aluminum vanadium nitride (Al3V3N8) [Pm] (+1% biaxial strain in the (100) plane) was studied in GGA-PBEsol, where its hole effective mass (harmonic mean over directions) equals 2.157 mₑ, its strain energy E_s equals 1.955 meV per atom and its direction-averaged in-plane stress σ_ip (positive for tension) equals 2.654 GPa.
Zn6STe5 [Cm] (+2% biaxial strain in the (010) plane) was studied in PET-MAD-S 1.6+D3(BJ) (machine-learned potential), where its strain energy E_s equals 6.881 meV per atom and its direction-averaged in-plane stress σ_ip (positive for tension) equals 2.014 GPa.
WMo2 intermetallic [Fmmm] (+1.5% biaxial strain in the (001) plane, other dimensions held) was studied in EAM (force field) (remark: without LO-TO splitting), where its ω_max(Γ) equals 247 cm-1.
hafnium vanadium oxide (HfVO4) [P21/c] was studied in MACE-MPA-0 (machine-learned potential), where its Voigt–Reuss–Hill shear modulus equals 95.42 GPa, its VRH Young's modulus equals 249.7 GPa, its isotropic Poisson ratio (VRH) equals 0.308, its polycrystalline longitudinal sound velocity equals 6.996 km/s, its polycrystalline transverse sound velocity equals 3.684 km/s and its Debye temperature (elastic) equals 542.5 K.
rhombohedral TiBaO3 was studied in GW (G0W0 from PBE), where its calculated electronic band gap equals 3.92 eV. In the lab, TiBaO3 (tetragonal, P4mm) shows a band gap of 3.3 eV.
Al3P2As [P3m1] was studied in DFT-LDA, where its stiffness matrix element C13 equals 45.84 GPa, its stiffness matrix element C33 equals 163.8 GPa, its stiffness matrix element C44 equals 39.70 GPa, its isotropic Poisson ratio (VRH) equals 0.275, its Vickers hardness H_V from an empirical formula equals 6.815 GPa and its polycrystalline longitudinal sound velocity equals 7.087 km/s.
Within GGA-PBE, ordered Ga0.5Al0.5Sb [Cm] (Cm order with 39% unlike pairs) is found to have a V/N of 30.1 Å3/atom.
VNbO4 [P-4m2] (on the lattice of AlNbO4) was studied in GGA-PBE, where its calculated electronic band gap equals 0.00 eV.